| crystal | symmetry | case | theory | result |
|---|---|---|---|---|
| Pb4S3Se5 | Cm | - | LDA | density of states within about 0.4 eV of the Fermi energy 0.650 states/eV per atom; polycrystalline shear modulus in the Voigt-Reuss-Hill approximation 13.62 GPa; aggregate Young's modulus Y (VRH) 35.50 GPa; highest Gamma-point phonon wavenumber of the calculated cell 243.7 cm⁻¹; VRH Poisson's ratio 0.303; polycrystalline longitudinal elastic wave velocity vl 2.603 km s⁻¹ |
| Sc9Hf2Zr intermetallic | Immm | - | HSE06 | density of states within about 0.4 eV of the Fermi energy 1.246 states/eV per atom; mixing energy relative to Sc3Zr and Sc3Hf in the I4/mmm structure 0.479 meV/atom |
| CrCo2In intermetallic | I4/mmm | - | vdW-DF-cx | density of states within about 0.4 eV of the Fermi energy 1.260 states/eV per atom; degree of spin polarisation around EF 62.37 %; highest spin magnetic moment among all atomic sites 1.846 Bohr magnetons |
| TiNbWAl9 intermetallic | Fmm2 | - | HSE06 | density of states within about 0.4 eV of the Fermi energy 0.152 states/eV per atom |
| tantalum niobium nitride Ta2NbN3 | P63/mmc | - | PBEsol | density of states within about 0.4 eV of the Fermi energy 0.268 states/eV per atom; polycrystalline shear modulus in the Voigt-Reuss-Hill approximation 213.4 GPa; aggregate Young's modulus Y (VRH) 530.8 GPa; elastic tensor component C11 541.4 GPa; elastic tensor component C12 276.0 GPa; elastic tensor component C13 163.7 GPa |
| Ba4ZnAu intermetallic | P4/mmm | - | r2SCAN+D4+SOC | density of states within about 0.4 eV of the Fermi energy 1.193 states/eV per atom |
| zirconium iridium silicide ZrIrSi | Pnma | - | r²SCAN | density of states within about 0.4 eV of the Fermi energy 0.501 states/eV per atom; polycrystalline shear modulus in the Voigt-Reuss-Hill approximation 120.0 GPa; aggregate Young's modulus Y (VRH) 303.9 GPa; VRH Poisson's ratio 0.266; polycrystalline longitudinal elastic wave velocity vl 5.921 km s⁻¹; transverse wave speed cT in a polycrystalline solid 3.344 km s⁻¹ |
| Hf8Ir2AgAu | I4/mmm | - | optB88-vdW | density of states within about 0.4 eV of the Fermi energy 0.595 states/eV per atom |
| platinum zinc boride Pt2ZnB | Imma | - | HSE06 | density of states within about 0.4 eV of the Fermi energy 0.193 states/eV per atom |
| zirconium molybdenum sulfide ZrMoS4 | Pmmn | +2.4% uniaxial strain along [100] | LDA | density of states within about 0.4 eV of the Fermi energy 0.618 states/eV per atom |
| CLu8Si5 | I-4 | on the lattice of Sc8Si5C | r²SCAN | density of states within about 0.4 eV of the Fermi energy 0.303 states/eV per atom |
| titanium monoselenide (TiSe) | P63/mmc | - | HSE06 | density of states within about 0.4 eV of the Fermi energy 0.392 states/eV per atom |
| tin selenide Sn5Se7 | C2/m | - | r²SCAN | density of states within about 0.4 eV of the Fermi energy 0.230 states/eV per atom; polycrystalline shear modulus in the Voigt-Reuss-Hill approximation 15.13 GPa; aggregate Young's modulus Y (VRH) 37.99 GPa; VRH Poisson's ratio 0.255; polycrystalline longitudinal elastic wave velocity vl 2.836 km s⁻¹; transverse wave speed cT in a polycrystalline solid 1.626 km s⁻¹ |
| Ti3Nb3C4Si2 | P3m1 | - | r²SCAN | density of states within about 0.4 eV of the Fermi energy 0.361 states/eV per atom |
| Ta3W6NbMo2 intermetallic | Immm | - | WC | density of states within about 0.4 eV of the Fermi energy 0.493 states/eV per atom |
| scandium bismuth selenide ScBiSe | P4/nmm | - | LDA | density of states within about 0.4 eV of the Fermi energy 0.453 states/eV per atom |
| Ta5Mo | P2/m | - | HSE06 | density of states within about 0.4 eV of the Fermi energy 0.894 states/eV per atom |
| niobium carbide (NbC) | P-62m | - | HSE12 | density of states within about 0.4 eV of the Fermi energy 0.314 states/eV per atom; highest Gamma-point phonon wavenumber of the calculated cell 822.9 cm⁻¹ |
| hcp In | P63/mmc | - | vdW-DF-C09 | density of states within about 0.4 eV of the Fermi energy 0.468 states/eV per atom |
| AsIn6N2P2Sb | P1 | - | LDA | density of states within about 0.4 eV of the Fermi energy 0.088 states/eV per atom |
| cobalt aluminum silicide Co4Al3Si | Im-3m | - | LDA (VWN) | density of states within about 0.4 eV of the Fermi energy 0.592 states/eV per atom; degree of spin polarisation around EF 13.95 %; highest spin magnetic moment among all atomic sites 0.274 Bohr magnetons |
| Ti6PdPt intermetallic | Pm-3 | - | PBEsol | density of states within about 0.4 eV of the Fermi energy 1.264 states/eV per atom; polycrystalline shear modulus in the Voigt-Reuss-Hill approximation 55.00 GPa; aggregate Young's modulus Y (VRH) 148.1 GPa; highest Gamma-point phonon wavenumber of the calculated cell 300.3 cm⁻¹; mixing energy relative to Ti3Pt and Ti3Pd in the Pm-3n structure 1.956 meV/atom; VRH Poisson's ratio 0.346 |
| In5GaTe4 | C2/m | - | PBEsol | density of states within about 0.4 eV of the Fermi energy 0.330 states/eV per atom; polycrystalline shear modulus in the Voigt-Reuss-Hill approximation 20.43 GPa; aggregate Young's modulus Y (VRH) 51.92 GPa; highest Gamma-point phonon wavenumber of the calculated cell 124.5 cm⁻¹; mixing energy relative to In3Te2 and Ga3Te2 in the R-3m structure 4.482 meV/atom; VRH Poisson's ratio 0.271 |
| LaY2Fe3Si6 | C2/m | - | PBEsol | density of states within about 0.4 eV of the Fermi energy 0.703 states/eV per atom; polycrystalline shear modulus in the Voigt-Reuss-Hill approximation 59.09 GPa; aggregate Young's modulus Y (VRH) 154.4 GPa; highest Gamma-point phonon wavenumber of the calculated cell 398.5 cm⁻¹; mixing energy relative to LaFeSi2 and YFeSi2 in the R-3m structure 13.15 meV/atom; VRH Poisson's ratio 0.306 |